Computed values

With DD-r2SCAN, we obtain for the (Mg_Hf–Ta_Hf) defect complex in o-HfO2 (Pca2_1) (energetically preferred configuration in each charge state) (remark: the supercell may bias an open shell's anisotropy; not checked against measurements) a lowest principal value of the elastic dipole tensor for q = -2, E_F = E_VBM (positive = expansive) of -3.0 eV, a middle eigenvalue of the elastic dipole tensor, charge state -2, E_F at the valence band maximum (positive for lattice expansion) of 3.3 eV and a P_1 in the -2 charge state for E_F = E_v (elastic dipole principal values ordered P_1 ≥ P_2 ≥ P_3, positive for dilatation of the crystal) of 6.8 eV.